Simulation summary

According to HSE06 on r2SCAN geometries, a Ga atom (bonded to 4 O; 3.76 Å from the defect) at an O vacancy holding one H (charge +1; as H on metal; the missing O was bonded to 2 In and 1 Zn; nearest metals In at 2.1 Å, In at 2.1 Å, Zn at 2.7 Å, Zn at 3.6 Å and Zn at 3.6 Å) in amorphous InGaZnO4 of low density (5.53 g/cm³) (remark: such values missed their lab check; a learned potential made the glass) has a ⁷¹Ga quadrupole coupling constant (C_Q) of 20.1 MHz.

According to optB88-vdW//rev-vdW-DF2, Ti(HN(CH3)2)(N(CH3)2)(NH2)Cp adsorbed on N/Ti-terminated TiN(100) (remark: the same calculation in rev-vdW-DF2 missed its lab check) has a formation energy relative to Ti(s), CH$_{4}$(g), NH$_{3}$(g) and H$_{2}$(g) of 5.32 eV.

According to transition-state theory on r2SCAN+rVV10, the reaction Si-OH + HCl → Si-Cl + H2O of one molecule with one Si-OH bond in amorphous SiO2 with one OH group to six Si (modelled as Si36O75H6) (at one 1.61 Å bond picked for a low transition state, with the attacked Si bonded to 4 O, and the leaving O to 1 H and 1 Si at an angle of 125° to the bond) (remark: not checked against measurements; the glass is a bond-switching model; the highest of 2 saddles; no tunnelling or back reaction) has a log10 prefactor (s⁻¹, incl. ZPE term, 900 °C) of 11.5.

According to ωB97M(2)//PBE0-D3(BJ), the gas-phase reaction CoCp(CO)2 + HF → CoF(CO)2 + CpH (remark: not checked against measurements; far from the other functionals; a ground state's spin is unsure) has a reaction enthalpy ΔH$_{r}$ at T = 298 K of 305.1 kJ/mol.

At the r2SCAN meta-GGA level, an O atom (bonded to 1 In and 3 Zn; to 1 In and 2 Zn without the defect; 2.64 Å from the defect) at interstitial H (charge -1; as H on metal; nearest metals Zn at 1.7 Å, In at 1.9 Å, Zn at 2.5 Å, Ga at 3.0 Å and In at 3.1 Å) in amorphous 3:1:1 indium-gallium-zinc oxide (remark: such values missed their lab check; a learned potential made the glass; usually not the lowest form at this charge) shows an electric quadrupole coupling constant C_Q of the O-17 nucleus of 4.15 MHz and an electric-field-gradient (EFG) asymmetry η of 0.12.

At the r2SCAN+rVV10 level, the band of the Si-H stretch of SiH2 bonded to C and Cl (2 modes per cell) at the reacting site after the step SiH2Cl2(g) → SiH2Cl* + Cl* (at the two atoms of one dimer (bare Si and bare C)) on otherwise H-covered Si(001)-2×1 (2.4 nm² cell) (remark: the product may have lower forms) shows a bond length averaged over the stretching bonds of 1.487 Å and a longitudinal Cartesian force constant between the bonded atoms of 16.0 eV/Å².

At the HSE06 ΔSCF on r2SCAN+rVV10 geometries level, an F atom (in F2N; bonded to N; one of 2 alike) of reacted NF3 (split into F2N (on Ge) and F (on Si)) on Si0.5Ge0.5(100)-(2×1), with one H on each dimer atom (coverage 0.82 per nm²) (remark: one random arrangement of the alloy; other products may be lower; less sure, as electrons probably drifted into a level that the hole pulls down) shows an E$_{B}$(F 1s) (adsorbate-free surface E$_{vac}$ = 0, calibrated to one experimental line) of 690.39 eV.

According to optB88-vdW//rev-vdW-DF2, PF3 adsorbed on Si-terminated CoSi2(111) (remark: the same calculation in rev-vdW-DF2 missed its lab check on binding energies) has a harmonic-oscillator adsorption free energy at 10 Pa, 200 °C of 0.14 eV, a harmonic-oscillator adsorption free energy at 10 Pa, 300 °C of 0.40 eV and a harmonic-oscillator adsorption free energy at 10 Pa, 400 °C of 0.65 eV.

At the r2SCAN meta-GGA level, tetragonal (P42/nmc) HfO$_{2}$:Pr with Pr at a cation-site fraction of 6.25% and compensating V_O at an O-site fraction of 1.56% (stress-free, one quasi-random Hf30Pr2O63 cell) (remark: the same calculation in r2SCAN+rVV10 missed its lab check; the tetragonal cell is distorted, and is tetragonal only on average; the cell is held, and may deform if free; linear only in small fields) shows a ⟨ε^S⟩, static relative permittivity of 36.4, a lowest principal static κ at fixed strain of 20.0, an intermediate principal component of the static permittivity tensor (clamped) of 37.8 and a maximum principal static dielectric constant, strain-clamped of 51.5.

At the rev-vdW-DF2 level, Ru(10$\bar{1}$1) with adsorbed CCHCCO shows a shortest adsorbate-to-substrate C–Ru bond distance of 2.08 Å, a maximum C-C bond length within the adsorbate of 1.45 Å, a carbon–hydrogen bond length in the adsorbate of 1.10 Å and a carbon–oxygen bond length in the adsorbate of 1.21 Å.

At the rev-vdW-DF2 level, Si2Cl6 adsorbed on bare Cu(111) (coverage 1.14 per nm², reacted: split into Si2Cl5 (on Cu) and Cl (on Cu), 1 Si-Cl bond opened) (remark: the same calculation in r2SCAN+rVV10 missed its lab check; other products may be lower) shows a reactive adsorption energy from the gas (negative if exothermic) of -1.52 eV.

According to LAK + Boltzmann transport with a constant relaxation time, SrCdGe (space group Pnma) (r2SCAN structure, axes b < a < c) (remark: the same calculation in r2SCAN missed its lab check on Hall coefficients for a constant mean free path; its Fermi surface is small, so slight doping could change this greatly; the mean Hall coefficient's sign depends on the scattering that is assumed) has an ordinary R$_{H}$ at 295 K (H ∥ a, low-field limit, negative if electron-like) of 143 ×10⁻¹⁰ m³/C, a weak-field ordinary Hall coefficient at 295 K with the magnetic field along the b axis of 113 ×10⁻¹⁰ m³/C, a weak-field ordinary Hall constant at 295 K for a c-axis field (positive if hole-like) of 198 ×10⁻¹⁰ m³/C and a directional mean of the ordinary Hall coefficient for ω$_{cτ}$ ≪ 1 at 295 K (R$_{H}$ < 0 for electrons) of 151 ×10⁻¹⁰ m³/C.

According to r2SCAN+rVV10//rev-vdW-DF2, the elementary step CH$_{2}$NH$_{2}$* → CH$_{2}$* + NH$_{2}$* over silicon-terminated ZrSi$_{2}$(021) indexed with c < a < b (remark: the same calculation in rev-vdW-DF2 missed its lab check) has an energy barrier for the surface reaction from the adsorbed initial state of 1.73 eV.

According to HSE06 + Boltzmann transport with a constant mean free path, ZrIn3 (space group I4/mmm) (r2SCAN structure) (remark: the same calculation in r2SCAN missed its lab check; so anisotropic that a polycrystal's value can lie far from the mean) has a 295 K Hall concentration (unsigned, from the mean Hall coefficient) of 4.81 ×10²² cm⁻³ and a Hall mobility per nm of mean free path at 295 K of 0.573 cm² V⁻¹ s⁻¹.

At the HSE06 hybrid DFT level, a substitutional As impurity at the Si site paired with interstitial N in 4H-silicon carbide (space group P6$_{3}$mc) (4H polytype, charge +1, spin 1/2, on the quasi-cubic site of Si, about C1 symmetry, nucleus: C with 4 Si at 1.86 to 1.89 Å, 2.81 Å from the atom with the most spin) shows a smallest-magnitude principal component of the carbon-13 HFC tensor of 13.7 MHz, an A(¹³C) principal value (second largest in magnitude) of 13.9 MHz, a largest-magnitude principal value of the ¹³C hyperfine tensor of 22.9 MHz and a core-polarization correction to the ¹³C Fermi-contact hyperfine coupling of -2.65 MHz.

At the scalar-relativistic PBE0 level, a pair of neutral I and Hf atoms in vacuum (lowest electronic state found, relative to the separate atoms) (remark: not checked against measurements; lacks spin-orbit coupling, which matters here) shows a pair potential V(r) at r = 1.8 Å of 10.29 eV, a pair potential V(r) at r = 2 Å of 2.277 eV, a pair potential V(r) at r = 2.2 Å of -1.477 eV and a pair potential V(r) at r = 2.4 Å of -3.074 eV.

At the DFT-LDA level, tetragonal (P42/nmc) Hf0.5Zr0.5O2 with Ti on 12.5% of the cation sites (stress-free, one quasi-random Hf14Zr14Ti4O64 cell) (remark: the same calculation in r2SCAN+rVV10 missed its lab check; the tetragonal cell is distorted, and is tetragonal only on average) shows a ⟨ε^S⟩, static relative permittivity of 49.9, a lowest principal static κ at fixed strain of 20.4, an intermediate principal component of the static permittivity tensor (clamped) of 61.2 and a maximum principal static dielectric constant, strain-clamped of 68.2.

According to detailed balance with unit sticking on r2SCAN+rVV10//rev-vdW-DF2, C$_{2}$H$_{6}$* on Hf/N-terminated HfN(100) (remark: the same calculation in rev-vdW-DF2 missed its lab check on binding energies; the program warned about an electronic state) has a lg(k$_{des}$/s⁻¹) at T = 200 °C of 10.8, a lg(k$_{des}$/s⁻¹) at T = 300 °C of 11.3 and a lg(k$_{des}$/s⁻¹) at T = 400 °C of 11.7.

According to ωB97M-V//PBE0-D3(BJ), the gas-phase reaction MnCp(vtms)(CO)2 → MnCp(CO)2 + SiMe3(vinyl) (vtms: vinyltrimethylsilane) (remark: this method missed its lab check; unsure, as CCSD(T) disagrees; a ground state's spin is unsure) has a bond strength as the dissociation enthalpy at T = 298 K of 116.6 kJ/mol, a reaction Gibbs free energy at 298 K and 1 bar of 51 kJ/mol, a reaction Gibbs free energy at 500 K and 1 bar of 6 kJ/mol and a reaction Gibbs free energy at 700 K and 1 bar of -39 kJ/mol.

According to DFT (PBEsol), an Al-site vacancy in Al$_{3}$Ni (space group Pnma) (remark: the same calculation in r2SCAN missed its lab check on diffusion in compounds) has an activation energy for c-axis migration, measured from the lowest-lying metastable configuration on the path of 0.33 eV.

At the HSE06 + Boltzmann transport with a constant mean free path level, CaAuIn (space group Pnma) (r2SCAN structure, axes b < a < c) (remark: not checked against measurements) shows a three-axis average of the transverse orbital MR at a field-mean free path product of 100 T nm of 2.5 %, a three-axis average of the transverse orbital MR at a field-mean free path product of 1000 T nm of 51 %, an orbital Δρ$_{∥}$/ρ$_{0}$ averaged over three axes at Bℓ = 100 T·nm of 1.1 % and an orbital Δρ$_{∥}$/ρ$_{0}$ averaged over three axes at Bℓ = 1000 T·nm of 18 %.

According to binary-encounter-Bethe (BEB) theory on Hartree-Fock orbitals with an ωB97M-V threshold, gaseous RuCl2(OH) (name: dichloro(hydroxo)ruthenium) (remark: not checked against measurements; Hartree-Fock's electronic state may differ from DFT's; a ground state's spin is unsure) has a maximum total ionisation cross section by electron impact of 11.9 Å² and an electron energy E$_{max}$ at peak ionization cross section of 80 eV.

At the ωB97X-D3(BJ) level, gaseous BBr⁻ (doublet, anion of: boron monobromide) shows a Hirshfeld charge q(B) of -0.59 e, a Hirshfeld charge q(Br) of -0.41 e, an integrated spin density on the B atom (Hirshfeld partitioning) of 0.87 and an integrated spin density on the Br atom (Hirshfeld partitioning) of 0.13.

At the CCSD(T)//ωB97X-D3(BJ) level, the reaction SnF$_{3}$(NH$_{2}$)(g) + e⁻ → SnF$_{3}$(g) + NH$_{2}$⁻(g) (remark: not checked against measurements) shows a thermochemical onset at 0 K of 2.50 eV.